With r²SCAN, we obtain for beta-Ga₂O₃ (C2/m) containing 1.6×10²¹ molybdenum atoms per cubic centimeter in place of 4.17% of its gallium atoms (r2SCAN cell dimensions of the dopant-free crystal, periodic neutral dopants on 6-coordinate sites with O ligands, spin-orbit effects excluded) (remark: not checked against measurements) a Mo-projected weight of the conduction-band edge of 1.4 % and a CB edge exchange splitting (minority spin minus majority spin) of 0.021 eV.